Computed values

Q: What does DFT (r2SCAN) give for the (101) surface of Sr2CaBN3 (space group P4/mmm) (ending in half a plane of Ca over Sr)?
A: The outward shift δz of outer Ca atoms with respect to mid-slab is -0.20 Å.

Q: What does r2SCAN+U give for PbNiF6(01-12) (space group R-3) (F termination above 2 F)?
A: The outward shift δz of outer F atoms with respect to mid-slab is 0.00 Å.

Task: estimate the DFT (r2SCAN) result for Ba2P2TeO9(011) (space group P-1) (O termination above O and Te).
Answer: outward shift δz of outer O atoms with respect to mid-slab -0.19 Å

Q: What does DFT (r2SCAN) give for the (301) surface of ZrW4O12 (space group I4/mmm) (ending in O over half a plane of W and 2 O)?
A: The outward shift δz of outer O atoms with respect to mid-slab is 0.64 Å.

Task: estimate the r2SCAN+rVV10 result for bismuth(001) (space group C2/m) (Bi termination above Bi).
Answer: outward shift δz of outer Bi atoms with respect to mid-slab -0.01 Å

Q: What does r2SCAN+rVV10 give for rubidium hexachlorostannate(110) (space group Fm-3m) (2 Cl termination above Rb2SnCl2)?
A: The outward shift δz of outer Cl atoms with respect to mid-slab is -0.05 Å.

Q: What does DFT (r2SCAN) give for Heusler Co2TiSn(111) (a half-occupied layer of Ti termination above Co)?
A: The outward shift δz of outer Ti atoms with respect to mid-slab is -0.24 Å.

Q: What does DFT (r2SCAN) give for the (110) surface of SrPtGe (space group P213) (ending in Sr over SrPtGe)?
A: The outward shift δz of outer Sr atoms with respect to mid-slab is -0.36 Å.